At the r²SCAN level, fergusonite YbNbO4 (300 K) shows a percentage ratio of third-order to harmonic forces under classical thermal sampling of 14, a four-phonon share of heat-carrying phonon scattering in per cent of 6 and an off-diagonal contribution to lattice thermal conductivity in percent of 7.
At the r²SCAN+rVV10 and r²SCAN level, tetragonal TlSn2Br5 in I4/mcm shows a position of the strongest infrared absorption band of 14 cm-1, an integrated intensity of the strongest infrared absorption band of 850 km/mol, a total intensity of the IR-active modes of 1440 km/mol and a highest infrared-active longitudinal optical mode frequency of 184 cm-1.
According to r²SCAN+rVV10, RbS3 in P-1 has a specific heat at constant volume at 298 K of 0.496 J g⁻¹ K⁻¹.
At the r²SCAN and HSE06 level, AlCr5Se8 in F-43m shows a highest infrared-active longitudinal optical mode frequency of 335 cm-1.
According to r²SCAN, the O 1s photoelectron line of LiNbO3-type ZnSnO3 (reference: IrO2, in space group 136) has a binding energy below the valence band edge of 528.38 eV, a BE shift of -1.62 eV, an initial-state contribution to the core-level shift of -3.14 eV and a final-state contribution to the core-level shift of 1.51 eV.
At the r²SCAN level, monoclinic MgZn2TeO6 in C2/c (300 K) shows a phonon frequency below which 50% of the heat is carried of 49 cm-1 and a phonon frequency below which 90% of the heat is carried of 146 cm-1.
At the r²SCAN level, B2 FeCo in Pm-3m (at 600 K) shows a phonon frequency below which 50% of the heat is carried of 186 cm-1 and a phonon frequency below which 90% of the heat is carried of 244 cm-1.
At the r²SCAN+U and HSE06 level, spinel CdCr2O4 shows a static relative permittivity of 9.9.